DFT results

r²SCAN gives ordered YTe$_{0.25}$Se$_{0.75}$ (space group P6$_3$/mmc) a magnetic moment per atom of 0.00 Bohr magnetons per atom.

r2SCAN+rVV10 gives Al$_2$TeSe$_4$ (space group I4/m) a magnetic moment per atom of 0.00 Bohr magnetons per atom.

r²SCAN gives GaPt$_3$Y$_4$ (space group Pmm2) a magnetic moment per atom of 0.00 Bohr magnetons per atom.

r²SCAN gives SnTe$_5$ (space group P2/m) a magnetic moment per atom of 0.00 Bohr magnetons per atom.

r²SCAN predicts that NbCoSr$_4$O$_8$ (space group Cmmm) has a magnetic moment per atom of 0.00 Bohr magnetons per atom.

r²SCAN predicts that Ba3Fe3N5 (space group P-1) has a magnetic moment per atom of 0.00 Bohr magnetons per atom.

r²SCAN gives Bi$_2$AgAs (space group P4mm) a magnetic moment per atom of 0.00 Bohr magnetons per atom.

r2SCAN+U predicts that brannerite-type zinc metavanadate has a magnetic moment per atom of 0.00 Bohr magnetons per atom.

r2SCAN+rVV10 gives In$_3$Te$_4$ (space group P-3m1) a magnetic moment per atom of 0.00 Bohr magnetons per atom.

r2SCAN+rVV10 gives RbYSe2 (space group R-3m) a magnetic moment per atom of 0.00 Bohr magnetons per atom.

HSE06 predicts that NiCd$_7$Hg$_8$O$_{16}$ (space group C2/m) has a magnetic moment per atom of 0.06 Bohr magnetons per atom.

r²SCAN gives iron diselenide (space group P1) a magnetic moment per atom of 0.30 Bohr magnetons per atom.

r²SCAN predicts that Mg2HgZnS4 (space group I-42m) has a magnetic moment per atom of 0.00 Bohr magnetons per atom.

r²SCAN gives GaPtNi$_2$ (space group P4/mmm) a magnetic moment per atom of 0.24 Bohr magnetons per atom.

r²SCAN predicts that La$_2$Au$_2$O$_6$H (space group P1) has a magnetic moment per atom of 0.00 Bohr magnetons per atom.

r2SCANh gives ScTi8Nb8Sb7O48 (space group P1) a magnetic moment per atom of 0.00 Bohr magnetons per atom.

r²SCAN gives V2IrB2 (space group Pnnm) a magnetic moment per atom of 0.00 Bohr magnetons per atom.

r²SCAN predicts that Ca$_7$Sr$_{24}$LiO$_{32}$ (space group R3m) has a magnetic moment per atom of 0.00 Bohr magnetons per atom.

r²SCAN predicts that VSi (space group Pnma) has a magnetic moment per atom of 0.00 Bohr magnetons per atom.

PBEsol gives ordered Ba$_{1.5}$Ca$_{0.5}$Zn (space group P4mm) a magnetic moment per atom of 0.00 Bohr magnetons per atom.

r²SCAN gives Bi$_5$SnPt$_3$ (space group P2/m) a magnetic moment per atom of 0.00 Bohr magnetons per atom.

r2SCAN+U gives CoLa$_8$BaSi$_6$O$_{26}$ (space group P3) (remark: the magnetic order is undecided) a magnetic moment per atom of 0.07 Bohr magnetons per atom.

r²SCAN predicts that Co$_2$Tm$_3$Si$_7$ (space group Cmmm) (remark: 4f moments left out) has a magnetic moment per atom of 0.00 Bohr magnetons per atom.

r²SCAN gives AgPS (space group Pbcn) a magnetic moment per atom of 0.00 Bohr magnetons per atom.